Simulation summary

Task: estimate the GGA-PBEsol result for rhombohedral SrCa3S4 [R-3m].
Answer: formation energy -2.21 eV per atom

Task: estimate the r²SCAN result for orthorhombic Lu3GeSe2 [Immm].
Answer: mean density of states in a window of roughly ±0.2 eV centred on E_F 0.248 states/eV per atom, arithmetic mean of the Voigt and Reuss shear moduli 55.57 GPa, modulus of elasticity (Hill average) 135.7 GPa, ν_VRH 0.221, longitudinal wave velocity of the polycrystalline aggregate 4.114 km/s and polycrystalline transverse sound velocity 2.463 km/s